BaBiSe2F in #129, ε_[110] = +1.5%, uniaxial by SevenNet-0 (machine-learned potential) → E_strained − E_unstrained 1.115 meV atom⁻¹, tension-positive uniaxial stress 0.846 GPa
Ta5Rh in #65, +3% axial strain along [100] at fixed cross-section by PET-OMAD-S (machine-learned potential) → E_strained − E_unstrained 11.70 meV atom⁻¹, tension-positive uniaxial stress 7.202 GPa